crystal	case	method	remark	potential energy relative to the slab at rest and the projectile at infinity [eV]
(2×1)-reconstructed silicon (100) surface with one chlorine atom bonded to each dimer atom	one impact of a neutral 50 eV Kr atom, normal incidence, impact parameter 1.91 Å to Si (1.2 Å below the top) and 0.14 Å to another Si (2.5 Å below the top), slab at 0 K, at the instant of peak force on the projectile	r2SCAN+rVV10 on r2SCAN geometries	not checked against measurements; one trajectory, not a mean	17.73
bare TiN(100)	one impact of a neutral 25 eV Kr atom, incident along the normal, aimed at a point 0.1 Å from the highest Ti atom, on a line that passes 0.10 Å from Ti 0.2 Å below the top and 0.10 Å from N 2.2 Å below the top, slab at 0 K, at the moment of the greatest force on the projectile	r²SCAN	not checked against measurements; one trajectory, not a mean	11.93